{"compound": "a-SiO2 surface at a coverage of 4.1 F nm⁻²", "system": "etch step (*O)SiF3 + *Si-F → *O-*Si + SiF4(g) (SiF4 leaving, with a neighbour's F; once the site has reacted with 2 HF), initial d(Si-F) = 1.56, 1.57, 1.57 Å and d(Si-O) = 1.60 Å at the reacting Si, 1.60 Å bond broken, cell area 1.45 nm²", "method": "HSE06-D3(BJ)//r2SCAN+rVV10", "remark": "one edge is a state of the slab's back; one patch of a glass that a learned potential made; one site of one small amorphous model; the surface is metastable, as it has a lower form", "slab LUMO energy vs. vacuum after reaction, with any gas-phase product removed [eV]": -2.19}
{"compound": "bare In0.5Ga0.5As(110)", "system": "As atom (bonded to 3 H, and to Ga of the surface) of intact adsorbed AsH3, coverage 0.69 per nm²", "method": "HSE06 ΔSCF on r2SCAN+rVV10 geometries", "remark": "its lab check passed, but had no case like this; the alloy is an ordered stand-in; its calibration, in a metal, may not carry over", "As 3d5/2 core-level binding energy (CLBE, from the surface's pre-adsorption vacuum level, aligned to one measured peak) [eV]": 48.03}
{"compound": "Si0.5Ge0.5(100)-(2×1), with one H on each dimer atom", "system": "reaction Si-H* + Si2Cl6 → Si-Si(SiCl3)Cl2* + HCl (ligand exchange on a hydrogen-ended surface; SiCl3 = trichlorosilyl), 1.22 nm² cell", "method": "transition-state theory on HSE06-D3(BJ)//r2SCAN+rVV10", "remark": "not checked against measurements; one random arrangement of the alloy", "common logarithm of the barrier-crossing frequency per free site, in s⁻¹, from the gas at 1 Torr and 100 °C": -14.4, "common logarithm of the barrier-crossing frequency per free site, in s⁻¹, from the gas at 1 Torr and 200 °C": -11.2, "common logarithm of the barrier-crossing frequency per free site, in s⁻¹, from the gas at 1 Torr and 300 °C": -9.0, "common logarithm of the barrier-crossing frequency per free site, in s⁻¹, from the gas at 1 Torr and 400 °C": -7.5, "log10(k/s⁻¹) from the adsorbed state at 100 °C": -10.9, "log10(k/s⁻¹) from the adsorbed state at 200 °C": -5.8}
{"compound": "Si(100)(2×1) with two Cl atoms per dimer (one on each Si)", "system": "etch step (*Si)2(*SiCl)SnCl + Cl2(g) → (*Si)2SnCl2 + *SiCl2 (Cl2 breaking the Sn-Si dimer bond; Sn in place of the reacting Si atom), in-plane cell area of 1.18 nm²", "method": "r2SCAN+rVV10", "ZPE(adsorbed reactant state) − ZPE(separated reactants) [eV]": 0.01}
{"compound": "β-Si3N4 (0001) surface with NH2 and NH densities of 6.0 and 6.0 nm⁻², respectively", "system": "reaction N-H* + MnCp2 → N-Mn(C5H5)* + CpH (first ligand exchange), surface supercell of 1.50 nm²", "method": "ωB97M-V//r2SCAN+rVV10", "remark": "not checked against measurements; a bond of the adsorbed molecule has already changed", "adsorption energy of the reactant before it reacts (negative values mean binding) [eV]": -0.87}
{"compound": "reaction TiF4* + H* → TiF3* + HF* on Al-terminated γ-TiAl(110) precovered with 8.8 H per nm²", "system": "A = 1.37 nm²", "method": "harmonic transition-state theory on RPBE//rev-vdW-DF2", "remark": "a lower path, on which other bonds change too, may exist; only an estimate, as no saddle converged; may be too fast, as any rise to the separated fragments isn't counted", "log₁₀(k1/s⁻¹), forward step, per site with θ = 1 for each adsorbed reactant, T = 200 °C": -11.7, "log₁₀(k1/s⁻¹), forward step, per site with θ = 1 for each adsorbed reactant, T = 300 °C": -7.2, "log₁₀(k1/s⁻¹), forward step, per site with θ = 1 for each adsorbed reactant, T = 400 °C": -4.1}
{"compound": "amorphous indium gallium zinc oxide with an atomic ratio of In:Ga:Zn = 3:1:1", "system": "O atom (bonded to 2 In, 1 Ga and 1 Zn; 2.62 Å from the defect) at interstitial H (charge -1; as H on metal; nearest metals Ga at 1.8 Å, In at 1.9 Å, Zn at 3.0 Å, In at 3.4 Å and In at 3.4 Å)", "method": "LAK on r2SCAN geometries", "remark": "such values missed their lab check; a learned potential made the glass; usually not the lowest form at this charge", "NQCC C_Q for ¹⁷O [MHz]": 1.89}
{"compound": "Sb-doped CdTe (F-43m, 4.5×10²⁰ cm⁻³, 3.12% of Te sites substituted)", "system": "ordered doping with neutral centers, lattice parameters constrained to undoped r2SCAN+rVV10 values, excluding spin-orbit coupling", "method": "HSE06 on r2SCAN geometries", "remark": "not checked against measurements", "energy of the lowest VBM-derived level in the doped crystal relative to the undoped VBM [eV]": -0.357, "share of the valence-band-edge spectral weight in the lowest split level [%]": 17, "doping shift ΔEv of the second-lowest-energy component of the split VB edge [eV]": 0.167, "spectral weight of the second-lowest VBM-derived level [%]": 82}